DFT-r2SCAN run on Cs4TlPb3F12 (Im-3m) finished: optical dielectric constant (real part, 633 nm) = 2.0, Im(ε) at 633 nm = 0.15
r²SCAN+rVV10 run on RaGa2Br8 (C2/m) finished: me* = 0.39 m0
DFT-r2SCAN run on Sr3TeO6 (R-3) finished: rigidity modulus = 41.4 GPa, modulus of elasticity in tension = 110 GPa, Poisson's ratio (μ) = 0.33, calculated density = 5.39 g/cm³, bulk modulus B = 105 GPa, universal anisotropy index A^U = 1.9
DFT-r2SCAN run on IrCuZnGa (F-43m) finished: N(EF) = 0.37 per eV per atom
DFT-r2SCAN run on Hf6FePt2 (Amm2) finished: absorption cross section per unit volume of a small sphere in water from 400 to 700 nm = 15 μm²/μm³, absorption cross section per unit volume of a small sphere in water from 700 to 1350 nm = 4.9 μm²/μm³
DFT-HSE06 run on CrNb2Te6 (C2/m) finished: calculated E_gap = 0.00 eV
DFT-r2SCAN run on Pd3Cu5 (Cmmm) finished: minimum Pd–Cu interatomic distance = 2.55 Å, smallest copper–copper separation d_min = 2.60 Å
DFT-r2SCAN run on Ba3Cu4Ga2 (C2/m) finished: ħω_p (intraband, unscreened) = 2.96 eV, lowest principal unscreened plasma frequency = 1.59 eV, lowest plasmon energy = 9.38 eV, −ε1/ε2 at 633 nm = 0.37, solar-weighted absorptance of an optically thick sample = 42 %, visible light transmittance of a 10 nm film = 37 %
r²SCAN+rVV10 run on RbCaPSe4 (P2_1/m) finished: ΔE_hull = 0.0 meV atom⁻¹, cohesive energy = 3.63 eV atom⁻¹, calculated density = 3.88 g/cm³
DFT-r2SCAN run on FePt2Cu (Pmmm) finished: cell volume per atom = 13.7 Å^3/atom
r²SCAN+rVV10 run on TlMgSbTe3 (P21/m) finished: Vzz(Sb) = -4.86 ×10²¹ V/m², (Vxx − Vyy)/Vzz at the Sb site = 0.41, absolute value of the nuclear quadrupole coupling constant of antimony = 63.9 MHz, max. NQR freq. (Sb) = 18.6 MHz
DFT-r2SCAN run on BaAl2S4 (Cccm) finished: non-SOC r2SCAN band gap = 4.14 eV; vs experiment: BaAl2S4 (cubic, Pa-3): band gap = 4.1 eV
r²SCAN+rVV10 shifted to the HSE06 gap run on Mg3SnSe4 (I-42m) finished: refractive index in the long-wavelength limit = 2.42, clamped-ion dielectric permittivity ε(∞) = 5.86, n at 589 nm = 2.82, Δn (long-wavelength limit) = 0.076, birefringence at 589 nm = 0.247, optical absorption edge at 1 μm⁻¹ (direct transitions only) = 2.34 eV
DFT-r2SCAN run on Hf2TiZn5 (I4/mmm) finished: cell volume per atom = 16.0 Å^3/atom
DFT-r2SCAN run on IrGaB (Cmcm) finished: spectral position of the reflectivity minimum = 500 nm, reflectance at the dip = 44 %
DFT-r2SCAN run on SrMgRhCu (R3m) finished: reflectance at 450 nm = 50 %, reflectance at 550 nm = 52 %, reflectance at 633 nm = 50 %, reflectance at 650 nm = 50 %
DFT-r2SCAN run on HfMoSb4 (Cm) finished: mean Bader atomic volume of hafnium = 15.2 Å^3, mean Bader atomic volume of molybdenum = 17.2 Å^3, mean Bader atomic volume of antimony = 26.6 Å^3
r²SCAN+rVV10 run on K3LaSc2Te6 (C2/m) finished: E_f = -1.55 eV atom⁻¹
DFT-HSE06 run on BaNiUSe3 (Cmcm) (remark: HSE06 closes the semilocal gap, though in our runs on magnetic salts it nearly always widened so narrow a gap, so its electrons may have settled in another state) finished: calculated E_gap = 0.00 eV
r²SCAN+rVV10 run on RhVSe4 (P-1) finished: minimum Rh–Se interatomic distance = 2.48 Å, minimum V–Se interatomic distance = 2.49 Å
DFT-r2SCAN run on MgPt15Zn4 (P4/mmm) finished: interband contribution to ε2 at 3 eV = 12, interband contribution to ε2 at 5 eV = 4.7
r²SCAN + spin-orbit coupling run on Na4UO5 (I4/m) finished: hole-band spin splitting = 0.00 meV, k-linear spin-splitting coefficient of the valence band = 0.00 eV Å, magnitude of the conduction-band spin splitting = 0.00 meV, spin-splitting coefficient αCB = 0.00 eV Å
DFT-HSE06 run on Li2AgTcCl8 (C2/m) finished: calculated Eg^dir = 1.37 eV
DFT-r2SCAN run on BaMg2Zn2Sn2 (R-3m), 119Sn nuclear gamma resonance (NGR) spectrum finished: Sn isomer shift relative to CaSnO3 or SnO2 = 2.02 mm/s, QS(Sn) = 0.52 mm/s, Vzz(Sn) = -6.32 ×10²¹ V/m², (Vxx − Vyy)/Vzz at the Sn site = 0.00
r²SCAN+rVV10 run on Ba2AgO2Cl (R-3m) finished: ΔE_hull = 21 meV atom⁻¹, cohesive energy = 4.72 eV atom⁻¹, calculated density = 4.87 g/cm³
DFT-HSE06 run on MnTi2O4 (I4_1/a) finished: maximum absolute site-projected moment within Mn spheres = 4.08 μB, maximum absolute site-projected moment within Ti spheres = 0.67 μB
DFT-r2SCAN run on CaScHfIr2 (I-4m2) finished: Vzz(Ca) = 1.10 ×10²¹ V/m², (Vxx − Vyy)/Vzz at the Ca site = 0.00, absolute value of the nuclear quadrupole coupling constant of calcium = 1.08 MHz, max. NQR freq. (Ca) = 0.232 MHz, Vzz(Sc) = 2.41 ×10²¹ V/m², (Vxx − Vyy)/Vzz at the Sc site = 0.00
DFT-r2SCAN run on YPtSn2 (Cmcm) finished: ρλ along the worst axis = 50.6 ×10⁻¹⁶ Ω m²
r²SCAN+U+rVV10 run on In4CrCl6 (P4/mnc) finished: electron occupation of the 5s subshell per indium atom = 1.8, occupied In 5s band center relative to the valence band maximum = -2.93 eV, electron occupation of the 5p subshell per indium atom = 0.9, electron occupation of the 3d subshell per chromium atom = 4.6, occupied Cr 3d band center relative to the valence band maximum = -2.08 eV, electron occupation of the 3p subshell per chlorine atom = 5.4
DFT-r2SCAN run on ZnBeSe2 (Pna2_1) finished: electron mass parallel to the c-axis = 0.18 m0, electron effective mass along b = 0.22 m0, electron effective mass along the a axis = 0.26 m0
r²SCAN shifted to the HSE06 gap run on NaLiHgO2 (P3m1) finished: refractive index perpendicular to the c axis at 589 nm = 2.15, refractive index n in the crystallographic c direction at λ = 589 nm = 2.85
DFT-r2SCAN run on Sc6Rh5Ag (Immm) finished: interband contribution to ε2 at 0.5 eV = 123, interband contribution to ε2 at 0.75 eV = 46, interband contribution to ε2 at 1 eV = 25, interband contribution to ε2 at 1.25 eV = 17, interband contribution to ε2 at 1.5 eV = 13, interband contribution to ε2 at 2 eV = 9.4